{"formula": "otherwise clean Si(001)-2×1", "case": "reaction GeH3* → GeH2* + H* (decomposition of an adsorbed fragment; the group's H moves to a surface Si atom that is bonded to its site, and its Ge atom bonds to a surface Si atom that is bonded to its site) at neighbouring atoms of two dimers in one row (Si-GeH3 and Si-H), 2.36 nm² cell", "xc": "r2SCAN+rVV10", "remark": "a state with two lone dangling bonds may have a lower, spin-polarized form; the path was followed in a higher electronic state", "d_H-Si (new bond, final state) [Å]": 1.50, "d_Ge-Si (new bond, final state) [Å]": 2.38}